DFT results

Within r2SCAN, trigonal cobalt aluminum silicide Co2Al2Si (space group No. 164) (uniaxially strained by -1% along [0001]) is found to have a volume of 12.6 Å3/atom.
monoclinic VRb2Br4I2 (space group No. 12) was studied in PBEsol+SOC, where its DOS within ~0.2 eV of EF equals 0.726 states/eV per atom, its largest on-site spin moment equals 1.150 μ_B and its largest single-atom μ_orb (magnitude) equals 0.097 μ_B.
Within PET-MAD-S 1.6 (machine-learned potential), tetragonal K3RbMg4Bi4 intermetallic (space group No. 107) is found to have a transverse sound velocity vt of the polycrystalline aggregate of 1.748 km s⁻¹ and an elastic Debye temperature θD of 177.7 K.
In experiments on Na2ZnO2 (phase not stated), the formation enthalpy is -188 kcal/mol, or -1.63 eV/atom (298 K). tetragonal sodium zinc oxide Na2ZnO2 (space group No. 139) was studied in r2SCAN+D3(BJ) (remark: doubtful: it includes the strain energy of another functional's geometry), where its formation enthalpy equals -1.49 eV per atom.
Within MACE-MPA-0 (machine-learned potential), W3Ir5 (space group Amm2) is found to have a GH of 192.5 GPa, a Hill-averaged Young's modulus of 496.3 GPa, a ν_VRH of 0.289, an aggregate compressional wave velocity VP of 5.535 km s⁻¹, a transverse sound velocity vt of the polycrystalline aggregate of 3.015 km s⁻¹ and an elastic Debye temperature θD of 407.6 K.
tetragonal magnesium cadmium zinc selenide Mg2CdZnSe4 (space group No. 115) was studied in PBEsol, where its minimum optical phonon frequency ω_min at the Γ point (imaginary modes negative) equals 40.12 cm-1, its mean electronic dielectric constant ε∞ equals 5.973, its directionally averaged long-wavelength refractive index equals 2.444 and its extraordinary minus ordinary refractive index equals -0.027.
Within r2SCAN, orthorhombic gallium aluminum arsenide GaAl5As6 (space group No. 21) is found to have a bulk modulus of 76 GPa.
BaCuZnAl (space group R3m) was studied in PBEsol, where its formation enthalpy equals -0.21 eV per atom.
triclinic calcium zirconium lead oxide CaZrPbO5 (space group No. 2) was studied in BLYP (remark: doubtful: it includes the strain energy of another functional's geometry), where its formation enthalpy equals -2.46 eV per atom.
Pb5SSe4 (space group I4/mmm) was studied in BEEF-vdW, where its average electron effective mass equals 0.16 m0.
monoclinic cesium vanadium bromide CsVBr6 (space group No. 12) (fixed CsVCl6 cell) was studied in r2SCAN, where its minimum optical phonon frequency ω_min at the Γ point (imaginary modes negative) equals 22.41 cm-1.
orthorhombic ZrPd intermetallic (space group No. 63) was studied in HSE06, where its volume equals 18.9 Å3/atom.
cubic barium zirconium titanium oxide Ba2ZrTiO6 (space group No. 225) was studied in r2SCAN, where its cell length a equals 8.191 Å, its density equals 6.162 g cm⁻³, its ⟨dNN⟩ equals 2.181 Å, its shortest Zr nearest-neighbour distance equals 2.108 Å and its longest Zr–X distance (X = first-shell neighbor) equals 2.108 Å.
Within HSE06, tetragonal cadmium zinc sulfide CdZn2S3 (space group No. 119) (biaxial ε∥ = +1.5%, (001) plane) is found to have a calculated electronic band gap of 2.78 eV.
tetragonal Sc2NiZn intermetallic (space group No. 123) was studied in LDA, where its DOS within ~0.2 eV of EF equals 0.661 states/eV per atom.
Within SCAN0, trigonal lanthanum aluminum sulfide La3AlS6 (space group No. 156) is found to have a calculated lowest direct band-gap energy E_dir of 2.741 eV.
orthorhombic Cd3S2Se (space group No. 44) was studied in Stillinger-Weber (force field) (remark: without LO-TO splitting), where its highest phonon wavenumber at q = 0 (without LO–TO splitting) equals 373 cm-1.
tetragonal Mg4RhNi intermetallic (space group No. 97) was studied in PET-OMat-S (machine-learned potential), where its c44 equals 29.13 GPa, its ν_VRH equals 0.298, its aggregate compressional wave velocity VP equals 4.979 km s⁻¹, its transverse sound velocity vt of the polycrystalline aggregate equals 2.672 km s⁻¹ and its elastic Debye temperature θD equals 339.1 K.
MgIn3 (space group I4/mmm) (on the lattice of TiIn3) was studied in WC, where its calculated electronic band gap equals 0.00 eV.
Within optPBE-vdW, PdAl2 (space group Fm-3m) (+1.2% biaxial strain in the (001) plane) is found to have a volume of 17.8 Å3/atom.
Within PBEsol+D3(BJ), orthorhombic BTe (space group No. 42) (remark: without LO-TO splitting) is found to have a highest phonon wavenumber at q = 0 (without LO–TO splitting) of 973 cm-1.
Within PBEsol, cubic TiS2 (space group No. 227) ([110]–[001] shear strain: +2.25%) is found to have a minimum optical phonon frequency ω_min at the Γ point (imaginary modes negative) of 69.18 cm-1.
CuGeP2 (space group I-42d) was studied in r2SCAN, where its DOS within ~0.2 eV of EF equals 0.491 states/eV per atom.
delafossite CoPtO2 ((0001) biaxial strain, ε∥ = +2.4%, ε⊥ = 0) was studied in PBEsol, where its average vF equals 6.252 10⁵ m/s, its elastic strain energy equals 18.60 meV atom⁻¹ and its average in-plane stress (tensile positive) equals 11.63 GPa.